HSE06 predicts that the Y_Al–Ca_Al pair in AlN (charge +1, spin 1, about Cs symmetry, nucleus: Al with 4 N at 1.85 to 1.90 Å, 1.9 Å from the atom with the most spin, mean of 2 alike) (remark: the isotropic part lacks core polarization) has a smallest-magnitude principal value of the ²⁷Al hyperfine tensor of -13.3 MHz, a principal ²⁷Al hyperfine coupling of second-largest magnitude of -14.3 MHz and an aluminum-27 A-tensor principal value with the largest magnitude of -14.6 MHz.